Calculated properties

B2GP-PLYP-D3(BJ)//ωB97X-D3(BJ) predicts that the gas-phase dissociative electron attachment e⁻ + ScI2(OH) → ScI2 + OH⁻ (remark: not checked against measurements) has a thermochemical threshold energy at 0 K of 3.84 eV.
PBE0-D3(BJ)//ωB97X-D3(BJ) predicts that the gas-phase dissociative ionization e⁻ + InH2(NMe3) → InH2⁺ + NMe3 + 2 e⁻ (remark: not checked against measurements) has a thermochemical threshold energy at 0 K of 7.45 eV.
r2SCAN-D4//ωB97X-D3(BJ) predicts that the gas-phase ion-pair formation e⁻ + HfCl3(SMe) → HfCl2(SMe)⁺ (rearranged) + Cl⁻ + e⁻ (remark: not checked against measurements) has a thermochemical threshold energy at 0 K of 8.92 eV.
PBE0-D3(BJ)//ωB97X-D3(BJ) predicts that the gas-phase ion-pair formation e⁻ + nacnac → CH3NC(CH3)CHC(CH3)NCH2⁺ + H⁻ + e⁻ (parent molecule: the neutral radical of the N,N'-dimethyl-2,4-pentanediiminato ligand) (remark: not checked against measurements) has a thermochemical threshold energy at 0 K of 8.82 eV.
ωB97M-V//ωB97X-D3(BJ) predicts that the electron-attachment-induced cleavage of vapor-phase SrCl2 into neutral SrCl and the atomic chlorine anion (remark: not checked against measurements) has a thermochemical threshold energy at 0 K of 1.37 eV.
r2SCAN-D4//ωB97X-D3(BJ) gives the gas-phase ion-pair formation e⁻ + ZrCp2Cl → ZrCp2⁺ + Cl⁻ + e⁻ (remark: not checked against measurements) a thermochemical threshold energy at 0 K of 6.96 eV.
ωB97M-V//ωB97X-D3(BJ) predicts that the gas-phase ion-pair formation e⁻ + AlMe2(OEt) → AlMe2⁺ + OEt⁻ + e⁻ (remark: not checked against measurements) has a thermochemical threshold energy at 0 K of 9.47 eV.
B2GP-PLYP-D3(BJ)//ωB97X-D3(BJ) predicts that fragmentation of a free CrO molecule into atomic chromium and the O⁻ anion upon electron capture (remark: not checked against measurements; spin-contaminated) has a thermochemical threshold energy at 0 K of 2.58 eV.
r2SCAN-D4//ωB97X-D3(BJ) predicts that the gas-phase dissociative ionization e⁻ + MoO2(NH2)2 → MoO(NH2)2⁺ + O + 2 e⁻ (remark: not checked against measurements) has a thermochemical threshold energy at 0 K of 13.83 eV.
PBE0-D3(BJ)//ωB97X-D3(BJ) predicts that the gas-phase dissociative electron attachment e⁻ + ZnCl2(NHMe2) → ZnCl2⁻ + HNMe2 (remark: not checked against measurements) has a thermochemical threshold energy at 0 K of -0.08 eV.
r2SCAN-D4//ωB97X-D3(BJ) predicts that the electron-attachment-induced cleavage of vapor-phase CH3CF3 into neutral CH3CF2 and the atomic fluorine anion (parent molecule: 1,1,1-trifluoroethane) (remark: not checked against measurements) has a thermochemical threshold energy at 0 K of 1.99 eV.
ωB97M-V//ωB97X-D3(BJ) predicts that the gas-phase dissociative ionization e⁻ + CH3CHFCH3 → iPr⁺ + F + 2 e⁻ (parent molecule: 2-fluoropropane) has a thermochemical threshold energy at 0 K of 12.15 eV.
r2SCAN-D4//ωB97X-D3(BJ) gives dissociative electron ionisation of an isolated InCl2(AsH3) molecule giving neutral InCl(AsH3), Cl⁺ and 2 outgoing electrons (remark: not checked against measurements) a thermochemical threshold energy at 0 K of 15.29 eV.
CCSD(T)//ωB97X-D3(BJ) gives the gas-phase ion-pair dissociation e⁻ + IrH2Cl2 → IrHCl2⁺ + H⁻ + e⁻ (remark: not checked against measurements) a thermochemical threshold energy at 0 K of 11.74 eV.
ωB97M-V//ωB97X-D3(BJ) predicts that the gas-phase dissociative electron attachment e⁻ + MnMe(CO)4 → Mn(CO)4⁻ + CH3 (remark: not checked against measurements; far from the other functionals) has a thermochemical threshold energy at 0 K of 0.38 eV.
B2GP-PLYP-D3(BJ)//ωB97X-D3(BJ) predicts that the gas-phase dissociative electron attachment e⁻ + Rh(NH2)(chd) → Rh(NH2)⁻ + chd (chd: 1,3-cyclohexadiene) (remark: not checked against measurements) has a thermochemical threshold energy at 0 K of 2.76 eV.